Task: estimate the r2SCAN+U result for Cs1 I6 Pu1 in P1̄, #2.
Answer: average net Bader charge per Cs atom 0.86 e, average net Bader charge per Pu atom 1.84 e and average net Bader charge per I atom -0.45 e

Task: estimate the r2SCAN+rVV10 result for Ac2 Ge1 I2 in P3̄m1, #164.
Answer: average net Bader charge per Ac atom 1.80 e, average net Bader charge per Ge atom -2.13 e and average net Bader charge per I atom -0.74 e

Q: What does r2SCAN+rVV10 give for K1 Na5 P2 in Immm, #71?
A: The average net Bader charge per K atom is 0.77 e, the average net Bader charge per Na atom is 0.75 e and the average net Bader charge per P atom is -2.26 e.

Task: estimate the r2SCAN+rVV10 result for Cs2 Cu2 Po4 Ti1 in C222, #21.
Answer: average net Bader charge per Cs atom 0.74 e, average net Bader charge per Ti atom 1.39 e, average net Bader charge per Cu atom 0.08 e and average net Bader charge per Po atom -0.76 e

Q: What does r2SCAN give for Ag5 Au1 Zn4 in C2/m, #12?
A: The average net Bader charge per Ag atom is -0.05 e, the average net Bader charge per Au atom is -0.61 e and the average net Bader charge per Zn atom is 0.22 e.

Task: estimate the r2SCAN result for Pd1 Sc1 Se3 Sr1 in Cmcm, #63.
Answer: average net Bader charge per Sr atom 1.51 e, average net Bader charge per Pd atom -0.13 e, average net Bader charge per Sc atom 1.78 e and average net Bader charge per Se atom -1.05 e

Task: estimate the r2SCAN result for Ti6AuC4 in Cmcm.
Answer: average net Bader charge per Ti atom 1.61 e, average net Bader charge per Au atom -1.85 e and average net Bader charge per C atom -1.95 e

Q: What does r2SCAN give for Pd1 Zn2 in Cmcm, #63?
A: The average net Bader charge per Pd atom is -0.61 e and the average net Bader charge per Zn atom is 0.30 e.